Calculated properties

MgCl2(10-14), ligand transfer Cl* + HCOOH → HCOO* + HCl, which hands HCOO to a top Mg atom (originally bonded to 5 Cl), 1.56 nm² cell; rev-vdW-DF2//r2SCAN+rVV10 (remark: r2SCAN+rVV10 missed its lab check on barriers; a lower path may exist); activation energy from the adsorbed state 0.72 eV; transition-state energy relative to the separated reactants -0.24 eV; reverse barrier from the adsorbed products 0.03 eV; largest cumulative energy rise from any state to a later one on the reaction and desorption pathway 0.99 eV
OH-terminated amorphous Al2O3 (7.2 groups/nm²) bearing O-Ru(PhEt)(Et-chd·H)* formed from Ru(PhEt)(Et-chd) and O-H*, reaction Ru(PhEt)(Et-chd·H)* + H2 → RuH(PhEt)* + Et-chd·H2, 1.11 nm² supercell; optB88-vdW//r2SCAN+rVV10 (remark: not checked against measurements; a higher saddle may lie on the way; a lower path may exist; its electronic state is in doubt; one patch of a glass that a learned potential made; the slab has a lower form); activation barrier from the adsorbed state 1.42 eV; transition-state energy relative to the separated reactants 1.27 eV